one Pb adatom on free-standing 1L 1H-MoS2 with one substitutional Re (Re_Mo), at the highest point of the minimum-energy path through the sheet by r2SCAN+rVV10 -> normal distance to the central plane of the 2D layer 0.70 angstrom, Bader charge of Pb 0.77 e, Hirshfeld moment on Pb 0.02 μ_B, total magnetic moment 1 μ_B, nearest-neighbor Pb–S distance 2.32 angstrom, nearest-neighbor Pb–Re distance 2.48 angstrom
m-HfO2, Ni_i defect, net spin moment: 0 μB for charge +2, 1 μB for charge +1 by HISS (remark: a lower electronic state was found; the host also self-traps holes; such values missed their lab check) -> Eem for hole capture at q = +1 (vertical, if radiative) 1.75 eV, vertical photoionization energy for hole emission from charge state +2 4.70 eV
CsCl-type RuAl(110) / one sheet of h-BN / CsCl-type RuAl(110) junction, ordered from the bottom up, 5:12:5 surface-cell coincidence, maximum strain 1.4%, close-packed rows of each crystal rotated from the preceding one's by 5° then 5°, zigzag rows for the 2D layer by rev-vdW-DF2 (remark: the same calculation in r2SCAN missed its lab check; an idealized interface; a layer is distorted or partly rebuilt) -> work of adhesion (between the lower RuAl and the h-BN) 0.78 J/m²
amorphous Ga-Zn-O with Ga:Zn = 1:2, H atom (of a hydroxyl; nearest O at 0.981 and 2.02 Å; its O has Ga at 1.94 Å (which has 3 O), Zn at 2.10 Å (4 O), Zn at 2.12 Å (4 O)) at interstitial H (charge -1; as a hydroxyl; nearest metals Zn at 2.4 Å, Zn at 2.5 Å, Ga at 2.6 Å, Zn at 2.7 Å and Ga at 3.2 Å) by DFT-r2SCAN (remark: such values missed their lab check, which had only other elements; a learned potential made the glass; the structure isn't a minimum in HSE06; metals trap two of the electrons, and in HSE06 such forms are almost never as stable as charge +1; includes a lasting rearrangement of the glass) -> C_Q(²H) 0.250 MHz, quadrupole asymmetry parameter η 0.02
reaction Mo(C6H6)2* → Mo(cyclo[CCHCHCHCHCH])(C6H6)* + H* on Mo(111) by harmonic transition-state theory on RPBE//rev-vdW-DF2 (remark: an adsorbate's ring lies on the surface, and has nearly left its metal) -> log10 kb (s⁻¹ per site, unit coverages) at 300 °C -18.0
bare (001)-oriented monoclinic ZrO2 surface, ordered monolayer of the alcohol C12H26O (R-OH → RO* + H*, R = dodecyl, H* on a surface anion) by rev-vdW-DF2 (remark: not checked against measurements; the surface may rebuild to a lower form; a small difference, which magnifies errors; at one density or more, includes a rearrangement of the surface) -> differential reaction energy per molecule from 2.48 to 3.73 molecules/nm² (negative = favorable) -2.9 eV
β-Ga2O3 (space group C2/m), Zn on Ga's site next to interstitial H, on the Ga site with 4 O neighbours at a mean 1.84 Å, net spin 1 μB at charge +1 and 0 μB at charge 0 by DD-r2SCAN (remark: such barriers missed their lab check, and real ones can be far lower) -> classical thermal barrier for electron capture from the 1D configuration-coordinate model, starting charge state +1 1.11 eV, Marcus barrier height for electron trapping at the defect with charge +1 1.51 eV
ZnO, Na_Zn–Li_i, charge 0, Cs symmetry, local vibrational mode: the 2nd highest of 2 by PBEsol at r2SCAN's lattice (remark: its lab check passed, but had no case like this; the structure may be metastable in r2SCAN; may lie within the host's longitudinal optical band) -> harmonic wavenumber ν̃ 581 cm⁻¹
aqueous reaction Si(OH)3-NHSi(NH2)3 + HF2⁻ (Si–N scission, SiN_x cluster model), associative pathway, 3 additional explicit waters, etchant concentration 1 mol/L by LC-ωPBE-D3(BJ)/SMD//B3LYP-D4 (remark: this method missed its lab check) -> G_rel of the reactant complex (RC) at 25 °C, with the infinitely separated reactants set to zero -5.5 kJ mol⁻¹, ΔG_TS1 relative to the sum of the isolated reactants (Si–F bond making, T = 25 °C) 56.5 kJ mol⁻¹, relative Gibbs energy of the intermediate adduct (25 °C, separated reactants taken as zero) -2.4 kJ mol⁻¹, ΔGPC relative to isolated reactants (T = 25 °C) -23.9 kJ mol⁻¹
gas-phase abstraction Ta((CH3)3CN)(N(CH3)2)3 + CH3 → Ta(CH3C(CH2)(CH3)N)(N(CH3)2)3 + CH4 by transition-state theory with Eckart tunneling on ωB97M-V//ωB97X-D3(BJ) (remark: not checked against measurements) -> log10 of the high-pressure-limit rate constant (cm³ molecule⁻¹ s⁻¹) at 100 °C -19.5, log10 of the high-pressure-limit rate constant (cm³ molecule⁻¹ s⁻¹) at 200 °C -18.3, log10 of the high-pressure-limit rate constant (cm³ molecule⁻¹ s⁻¹) at 300 °C -17.4, log10 of the high-pressure-limit rate constant (cm³ molecule⁻¹ s⁻¹) at 400 °C -16.7
reaction AlH(Me-amd)* → AlH* + Me-amd* on Al-terminated Ni2Al3(10-11), Me-amd: N,N'-dimethylacetamidinate by harmonic transition-state theory on rev-vdW-DF2 (remark: this method missed its lab check on barriers) -> log10 of the forward rate constant in s⁻¹ at 200 °C 6.0, log10 of the forward rate constant in s⁻¹ at 300 °C 7.4, log10 of the forward rate constant in s⁻¹ at 400 °C 8.4, log10 kb (s⁻¹ per site, unit coverages) at 300 °C 5.4
wurtzite-structure CdS (P6₃mc) with an Al concentration of 1.2×10²¹ cm⁻³, i.e. 6.25% of the Cd replaced, ordered doping with neutral centers, lattice parameters constrained to undoped r2SCAN+rVV10 values, excluding spin-orbit coupling by TASK on r2SCAN geometries (remark: not checked against measurements) -> dopant-induced energy shift of the lowest-lying state split from the valence-band edge -0.568 eV, spectral weight of the lowest sublevel of the split valence band edge 8 %, ΔE on doping of the 2nd-lowest split VBM level -0.064 eV, spectral weight carried by the second-lowest component of the split valence band maximum 80 %
alpha-Al2O3 (space group No. 167), Hf_Al–Mg_Al, -1 charge state, S = 1/2, symmetry close to C3 by r2SCAN on HSE06 geometries -> sum of Al atomic spin populations 0.04 electrons, sum of Hf atomic spin populations 0.61 electrons, sum of Mg atomic spin populations 0.01 electrons, sum of O atomic spin populations 0.34 electrons
cleavage of the Si–N bond of the silicon nitride cluster model Si(NH2)3-NH2 by NH3 in aqueous solution, associative pathway, 3 additional explicit waters, etchant concentration 1 mol/L by LC-ωPBE-D3(BJ)/SMD//B3LYP-D4 (remark: this method missed its lab check; the change with temperature is unreliable; ωB97M-V's Si-N barriers are far below those from measured etch rates) -> log10 of the Eyring rate constant per bond (s⁻¹) at 80 °C and 1 M etchant 1.7
GaN(10-10), with one NH2 on each top Ga and one H on each top N, N atom (in C6H18HfN3; bonded to 2 C and Hf; one of 3 alike) of the adsorbed product of the step N-H* + Hf(NMe2)4 → N-Hf(NMe2)3* + HNMe2, coverage 1.01 per nm² by PBEsol ΔSCF on r2SCAN+rVV10 geometries (remark: its lab check passed, but had no case like this; the product may have lower forms) -> N 1s BE (vs. E_vac of the adsorbate-free surface, one-point calibration to experiment) 401.56 eV, EB(N 1s) − EB(substrate N 1s) 0.33 eV
Ruddlesden–Popper (RP) compound Ba5Hf4O13, stress-free I4/mmm crystal, undistorted RP cell directions, a no longer than b by DFT-PBEsol (remark: the same calculation in r2SCAN+rVV10 missed its lab check; its symmetry isn't settled) -> soft phonon frequency for polarization along a 99 cm⁻¹, soft-mode frequency (E ∥ b) 99 cm⁻¹, polar soft-mode frequency ωSM along c 112 cm⁻¹, a-axis soft-mode contribution normalized to the a-axis ionic dielectric constant 0.46, proportion of the ionic dielectric response along b arising from the soft phonon 0.46, relative contribution of the soft mode to the lattice dielectric constant along c 0.34
WN (space group No. 221), Na_W defect, chemical potentials bounded by the elemental phases or spontaneous vacancy formation, competing compounds not considered by RPBE on r2SCAN geometries (remark: not checked against measurements) -> dissolution energy of Na from bulk Na (W-rich) 3.52 eV, dissolution energy of Na from bulk Na (N-rich) 3.04 eV
hydroxylated α-cristobalite SiO2(101) (single silanols, 4.9 OH/nm²), reaction O-Si(NCO)3* + NH3 → O-Si(NCO)2(NH2)* + HNCO (co-reactant's ligand exchange; following O-H* + Si(NCO)4 → O-Si(NCO)3* + HNCO; the grafted Si is bonded to one O of the surface), 1.63 nm² supercell by transition-state theory on rev-vdW-DF2//r2SCAN+rVV10 (remark: r2SCAN+rVV10 missed its lab check on barriers; other bonds change too; the reference surface relaxed to a lower form) -> log10(r/s⁻¹) per free site from the gas at 1 Torr and 100 °C -3.3, log10(r/s⁻¹) per free site from the gas at 1 Torr and 200 °C -2.2, log10(r/s⁻¹) per free site from the gas at 1 Torr and 300 °C -1.5, log10(r/s⁻¹) per free site from the gas at 1 Torr and 400 °C -1.0, base-10 log of the elementary-step rate constant, in s⁻¹, from the adsorbed initial state at 100 °C 0.1, base-10 log of the elementary-step rate constant, in s⁻¹, from the adsorbed initial state at 200 °C 2.9
amorphous Ga-Zn-O with Ga:Zn = 5:1, O atom (bonded to 3 Ga; 2.60 Å from the defect) at an O vacancy holding one H (charge +1; as H on metal; the missing O was bonded to 3 Ga; nearest metals Ga at 1.6 Å, Ga at 2.0 Å, Ga at 3.0 Å, Ga at 3.1 Å and Zn at 3.3 Å) by LAK on r2SCAN geometries (remark: such values missed their lab check; a learned potential made the glass; includes a lasting rearrangement of the glass) -> ¹⁷O quadrupole coupling C_Q (eQV_zz/h) 3.95 MHz
(001)-oriented monoclinic WO3 with a bare surface, band of the W-O stretch of O bonded to Mo and W (mixed with the Mo-O stretch of O bonded to Mo and W; Mo-Cl stretch of Cl bonded to Mo; one mode per cell) at the reacting site after the step MoO2Cl2 → MoO2Cl* + Cl*, cell area 1.1 nm² by r2SCAN+rVV10 (remark: not checked against measurements; the product may have lower forms; less sure, as it couples to atoms that were held) -> infrared band strength per cell for out-of-plane polarisation 32 km/mol
Ru (space group Fm-3m), under a constant hydrostatic pressure of 8 GPa, in tension along [111], other stresses relaxed, stress and strain counted from the hydrostatic state by DFT-r2SCAN -> minimum phonon frequency over q-points commensurate with a small supercell at a tensile strain of 2.5% (excluding acoustic modes at Γ, imaginary given as negative) 2.45 THz
Al8SbAs7 (space group No. 216), Ru_Al defect, ordered-alloy host, Wyckoff position 16e, coordinated by 3 As and 1 Sb (mean bond length 2.49 Å) by DFT-r2SCAN (remark: this charge state isn't settled) -> nearest-neighbour Ru–As distance, charge state -1 2.43 angstrom, Ru displacement from the ideal lattice site, charge state -1 0.12 angstrom
isolated Ag adatom on H-terminated Ge(100)-(2×1) (one H per dimer atom) by transition-state theory on r2SCAN+rVV10 (remark: this method missed its lab check on barriers; it lies within the top layers, so is no ordinary adatom; may depend on the cell and k-mesh; only a scale, as the barrier is under 3 kT) -> k_hop per path along the easiest direction (T = 400 °C) 9e+10 s⁻¹
interstitial O in amorphous In-Zn oxide (In:Zn = 5:1), at a site where it rests at charge 0 as a peroxide ion, with O bonded to Zn at 1.95 Å, In at 2.36 Å, and O bonded to Zn at 2.12 Å, In at 2.15 Å by DFT-r2SCAN (remark: a learned potential made the glass; not checked against measurements, and a related check on crystals missed; the RPA puts such levels lower in energy; one site in one model; includes a lasting rearrangement of the glass) -> (0/-2) thermodynamic transition level below the conduction band edge 0.39 eV